With DFT (PBEsol), we obtain for InAgTe<sub>2</sub> in I-42d (-0.5% biaxial strain in the (100) plane) an energy relative to the unstrained structure of 0.222 meV/atom and a mean in-plane stress σ<sub>∥</sub> (positive = tensile) of -0.211 GPa. With DFT (r2SCAN), we obtain for AlGa<sub>4</sub>In<sub>3</sub>As<sub>8</sub> in Pm (-1% biaxial strain in the (010) plane) an energy relative to the unstrained structure of 2.240 meV/atom and a mean in-plane stress σ<sub>∥</sub> (positive = tensile) of -1.402 GPa. Calculations on Bi<sub>4</sub>STe<sub>5</sub> in Cm (+0.75% shear strain between [010] and [001]) with GFN1-xTB (tight binding) yield an energy relative to the unstrained structure of 0.143 meV/atom and a shear stress σ<sub>s</sub> of 0.217 GPa. With DFT (PBEsol), we obtain for RhSn2 in Cmce (+1% uniaxial strain along [100]) an energy relative to the unstrained structure of 0.874 meV/atom and a σ<sub>uniaxial</sub> (tensile > 0) of 1.435 GPa. Calculations on antiperovskite SnSr<sub>3</sub>O (+3% shear strain between [110] and [001]) with DFT (r2SCAN) yield an energy relative to the unstrained structure of 3.246 meV/atom and a shear stress σ<sub>s</sub> of 1.259 GPa. Calculations on Ga<sub>5</sub>Mn<sub>2</sub> in P4/mbm (-4.5% biaxial strain in the (001) plane, other dimensions held) with PET-OMat-S (machine-learned potential) yield an energy relative to the unstrained structure of 56.92 meV/atom and a mean in-plane stress σ<sub>∥</sub> (positive = tensile) of -15.04 GPa. With SevenNet-l3i5 (machine-learned potential), we obtain for PuNTe in P4/nmm (+3% biaxial strain in the (001) plane, other dimensions held) an energy relative to the unstrained structure of 66.16 meV/atom and a mean in-plane stress σ<sub>∥</sub> (positive = tensile) of 19.18 GPa. Calculations on Pb<sub>6</sub>S<sub>5</sub>Se in C2/m (+0.8% uniaxial strain along [100]) with SevenNet-l3i5 (machine-learned potential) yield an energy relative to the unstrained structure of 0.276 meV/atom and a σ<sub>uniaxial</sub> (tensile > 0) of 0.398 GPa. With DFT (r2SCAN), we obtain for Si<sub>2</sub>GeSn in P2/m (+1.5% biaxial strain in the (010) plane) an energy relative to the unstrained structure of 4.855 meV/atom and a mean in-plane stress σ<sub>∥</sub> (positive = tensile) of 2.255 GPa. Calculations on CuAu<sub>3</sub> in Pm-3m (-2% biaxial strain in the (110) plane) with DFT (PBEsol) yield an energy relative to the unstrained structure of 6.711 meV/atom and a mean in-plane stress σ<sub>∥</sub> (positive = tensile) of -3.469 GPa. With PET-OMat-S (machine-learned potential), we obtain for Cr<sub>4</sub>TiHf in Pmma (-1.5% uniaxial strain along [100]) an energy relative to the unstrained structure of 1.756 meV/atom and a σ<sub>uniaxial</sub> (tensile > 0) of -2.633 GPa. With r²SCAN+SOC, we obtain for Al<sub>3</sub>GaPd<sub>4</sub>La<sub>2</sub> in P-4m2 (-3.6% uniaxial strain along [001], other dimensions held) (remark: doubtful) an energy relative to the unstrained structure of 10.94 meV/atom.